DFT results

Within r²SCAN, NpCuLi2Se4 (space group P2/m) is found to have an E_form of -1.13 eV/atom.
FeMo2V3 (space group P4/mmm) was studied in r²SCAN, where its largest on-site spin moment (sphere-integrated) equals 2.48 μ_B.
Within r²SCAN, Ba6ON2F3 (space group C2/m) is found to have a magnitude of e²qQ/h at the N site of 0.207 MHz and a highest nuclear quadrupole resonance frequency of nitrogen of 0.156 MHz.
Ti2Pt2Cu2ZnAl (space group P-4m2) was studied in r²SCAN, where its reflectance dip wavelength equals 420 nm and its reflectance at the local minimum of the reflection spectrum equals 38 %.
Within r²SCAN, RbPtOsO6 (space group Imma) is found to have a Pt 5d PDOS at EF (states/eV/Pt atom) of 0.33, an Os 5d PDOS at EF (states/eV/Os atom) of 1.19 and an O 2p PDOS at EF (states/eV/O atom) of 0.29.
Within r2SCAN+U, Na2NiPtO4 (space group P2/m) is found to have an AFM–PM transition temperature TN of 9.3 K, a mean-field ordering temperature of 25 K and a Weiss temperature of 8.6 K.
Within r2SCAN+rVV10, LiSbPo2 (space group C2/c) is found to have a density of electronic states at εF of 0.12 per eV per atom.
Sr2Pt3GaSi4 (space group P-4m2) was studied in r²SCAN, where its magnitude of e²qQ/h at the Ga site equals 27.8 MHz and its highest nuclear quadrupole resonance frequency of gallium equals 13.9 MHz.
Within r²SCAN, BiGa3In (space group C2/m) is found to have an In-site Vzz of 7.63 ×10²¹ V/m², an In quadrupolar asymmetry parameter ηQ of 0.04, a magnitude of e²qQ/h at the In site of 143 MHz, a highest nuclear quadrupole resonance frequency of indium of 23.7 MHz, a Bi-site Vzz of -12.2 ×10²¹ V/m² and a Bi quadrupolar asymmetry parameter ηQ of 0.07.
Al2Ni7Y3 (space group R-3m) was studied in r²SCAN, where its density of electronic states at εF equals 0.68 per eV per atom.
ScPdP (space group Pnma) was studied in r²SCAN, where its average Sc Bader charge equals 1.63 e, its average Pd Bader charge equals -0.49 e and its average P Bader charge equals -1.15 e.
Within r²SCAN, In3Zr2Hf (space group Cmmm) is found to have a DOS at EF with SOC of 0.58 per eV per atom.